{"compound": "Sr3YRhO6", "space_group": "R-3c", "method": "HSE06", "calculated electronic band gap [eV]": 4.08}
{"compound": "ordered Rb0.5K0.5Fe2S3", "space_group": "Amm2", "method": "HSE06", "calculated electronic band gap [eV]": 2.50}
{"compound": "BaAu6Al", "space_group": "R-3m", "method": "r2SCAN", "average Bader volume of Ba [Å3]": 25.5, "average Bader volume of Au [Å3]": 24.7, "average Bader volume of Al [Å3]": 6.4}
{"compound": "Na3IBr2", "space_group": "Immm", "method": "HSE06", "calculated electronic band gap [eV]": 4.75}
{"compound": "2H-InAs", "method": "r2SCAN with spin–orbit coupling", "valence-band spin splitting Δ_v [meV]": 0.00, "valence-band spin-splitting coefficient α [eV Å]": 0.11, "energy separation of the spin-split conduction bands [meV]": 5, "CB spin-splitting coefficient α [eV Å]": 1.2}
{"compound": "ZnTiF6·6H2O", "space_group": "R-3", "method": "r2SCAN+rVV10", "Bader partial charge averaged over Zn sites [e]": 1.47, "Bader partial charge averaged over Ti sites [e]": 2.55, "Bader partial charge averaged over O sites [e]": -1.24, "Bader partial charge averaged over H sites [e]": 0.64, "Bader partial charge averaged over F sites [e]": -0.72}
{"compound": "V2MnCo9", "space_group": "P4/mmm", "method": "r2SCAN", "vanadium 3d occupation number per atom": 3.9, "occupied V 3d band center relative to the Fermi level [eV]": -2.85, "manganese 3d occupation number per atom": 5.8, "occupied Mn 3d band center relative to the Fermi level [eV]": -2.32, "cobalt 3d occupation number per atom": 7.8, "occupied Co 3d band center relative to the Fermi level [eV]": -2.65}
{"compound": "LaCoF7", "space_group": "P21/c", "method": "r2SCAN+U", "calculated E_g^dir [eV]": 2.16}
{"compound": "Ba2PdCu2", "space_group": "C2/m", "method": "r2SCAN", "wavelength of the dip in R(λ) [nm]": 480, "reflectivity at the dip [%]": 41}
{"compound": "Y2PdSn", "space_group": "Amm2", "system": "119Sn Mössbauer spectrum", "method": "r2SCAN", "tin isomer shift referenced to SnO2 or CaSnO3 [mm/s]": 1.79, "quadrupole splitting ΔE_Q of Sn [mm/s]": 0.19, "main component V_zz of the EFG tensor at Sn [×10²¹ V/m²]": -2.00, "EFG asymmetry (Sn)": 0.88}
{"compound": "Rh4PtAl5", "space_group": "P4/mmm", "method": "r2SCAN", "atomic volume [A^3/atom]": 13.4}
{"compound": "YRuCu", "space_group": "Cmcm", "method": "r2SCAN", "unscreened free-electron (Drude) plasma energy [eV]": 4.38, "smallest principal value of unscreened ħω_p [eV]": 3.70, "first (lowest) plasmon energy [eV]": 12.53, "−ε_1/ε_2 at 633 nm": 0.22, "solar absorptance at zero transmittance [%]": 39, "luminous transmittance of a 10 nm thick film [%]": 24}